Calculated properties

crystal; symmetry; system; functional; result
Pt6GeSi2; Fmmm; +0.8% biaxial strain in the (001) plane; r2SCAN; "longest distance from Si to its first shell of neighbours 2.496 Å; strain normal to the (001) plane -0.484 %"
Fe14 Mn1 Si1; Cmmm; uniaxially strained by +0.75% along [100]; PBEsol; "longest distance from Si to its first shell of neighbours 2.414 Å; mean transverse strain -0.279 %"
C49 zirconium disilicide; -; -; r2SCAN; longest distance from Si to its first shell of neighbours 2.981 Å
orthorhombic barium metasilicate; -; biaxially strained by -1.2% in the (100) plane; r2SCAN; "longest distance from Si to its first shell of neighbours 1.669 Å; strain normal to the (100) plane 0.752 %"
open-framework elemental silicon (Si24); -; uniaxially strained by +0.8% along [001]; HSE06; "longest distance from Si to its first shell of neighbours 2.379 Å; mean transverse strain -0.142 %"
Nb1 Si4 Ti2 V1; Pmmm; biaxially strained by -3% in the (010) plane; r2SCAN; "longest distance from Si to its first shell of neighbours 2.928 Å; strain normal to the (010) plane 2.728 %"
Co1 Si1 V1; Pnma; -; r2SCAN; longest distance from Si to its first shell of neighbours 2.534 Å
magnesium metasilicate post-perovskite; Cmcm; biaxially strained by -3% in the (001) plane; HSE06; "longest distance from Si to its first shell of neighbours 1.802 Å; strain normal to the (001) plane 1.280 %"
PdSiSe3; C2/m; +1% uniaxial strain along [100]; r2SCAN+rVV10; longest distance from Si to its first shell of neighbours 2.305 Å
Mo1 Si8 W3; Cmmm; biaxially strained by +1.2% in the (010) plane; r2SCAN; "longest distance from Si to its first shell of neighbours 2.654 Å; strain normal to the (010) plane -0.382 %"
orthorhombic MnCoSi; -; biaxially strained by +1% in the (001) plane; PBEsol; "longest distance from Si to its first shell of neighbours 2.530 Å; strain normal to the (001) plane -0.757 %"
Ga1 Mg1 N3 Si1; Cc; biaxially strained by +1% in the (001) plane; HSE06; "longest distance from Si to its first shell of neighbours 1.773 Å; strain normal to the (001) plane -0.614 %"
Ge4 Si7 Sn1; Cm; biaxially strained by -3% in the (010) plane; PBEsol; "longest distance from Si to its first shell of neighbours 2.508 Å; strain normal to the (010) plane 1.894 %"
At1 I3 Si1; Pmn2₁; at p = 4 GPa; HSE06+D3; "longest distance from Si to its first shell of neighbours 2.490 Å; change in volume -29.32 %"
C1 Si5; C222; biaxially strained by +4.5% in the (010) plane; r2SCAN; "longest distance from Si to its first shell of neighbours 2.379 Å; strain normal to the (010) plane -3.481 %"
Ca3 O1 Si1; Pnma; at p = 1.5 GPa; HSE06; "longest distance from Si to its first shell of neighbours 3.535 Å; change in volume -2.233 %"
iron monosilicide (FeSi); P2₁/c; uniaxially strained by -0.8% along [100]; r2SCAN; "longest distance from Si to its first shell of neighbours 2.788 Å; mean transverse strain 0.223 %"
Ni1 P3 Si2; Imm2; uniaxially strained by +3% along [001]; r2SCAN; "longest distance from Si to its first shell of neighbours 2.281 Å; mean transverse strain -0.919 %"
C3 Ge1 Si1; Imm2; at p = 2.5 GPa; r2SCAN; "longest distance from Si to its first shell of neighbours 1.904 Å; change in volume -1.127 %"
Au4 Hf1 Sc1 Si2; Amm2; -; r2SCAN; longest distance from Si to its first shell of neighbours 2.975 Å
Co3 Ge1 Si1; Cmcm; -; PBEsol; longest distance from Si to its first shell of neighbours 2.361 Å
orthorhombic SiSe2; Ibam; -1.5% biaxial strain in the (001) plane; r2SCAN+D3(BJ); "longest distance from Si to its first shell of neighbours 2.280 Å; strain normal to the (001) plane 0.058 %"
C3 Ge2 Si2 Sn1; P1; -; HSE06; longest distance from Si to its first shell of neighbours 1.973 Å
Ge2 Pb1 Si1; Amm2; -; r2SCAN; longest distance from Si to its first shell of neighbours 2.695 Å
Cd4 Ge1 O8 Si1; P2/m; biaxially strained by +2.4% in the (010) plane; HSE06; longest distance from Si to its first shell of neighbours 1.903 Å
Sr3SiO; Imma; -0.5% biaxial strain in the (100) plane; HSE06; "longest distance from Si to its first shell of neighbours 3.955 Å; strain normal to the (100) plane 0.231 %"
Sn5Pb3Si2; Imm2; -4.5% biaxial strain in the (010) plane; r2SCAN; "longest distance from Si to its first shell of neighbours 2.708 Å; strain normal to the (010) plane 4.428 %"
Ge3 Si2 Sn3; Cm; biaxially strained by +0.5% in the (001) plane; HSE06; "longest distance from Si to its first shell of neighbours 2.628 Å; strain normal to the (001) plane -0.391 %"
C₃H₆Cl₆Si₃; P1̄; at p = 1 GPa; r2SCAN+D3(BJ); "longest distance from Si to its first shell of neighbours 2.063 Å; change in volume -8.337 %"
Hf1 Si4 Ti1; F222; biaxially strained by +1.2% in the (001) plane; r2SCAN; "longest distance from Si to its first shell of neighbours 3.309 Å; strain normal to the (001) plane -0.388 %"
Sn4Ge3Si3; Imm2; -3% biaxial strain in the (001) plane; r2SCAN; "longest distance from Si to its first shell of neighbours 2.565 Å; strain normal to the (001) plane 2.454 %"
Ge4 Si5 Sn1; Imm2; uniaxially strained by -1.2% along [001]; HSE06; "longest distance from Si to its first shell of neighbours 2.540 Å; mean transverse strain 0.331 %"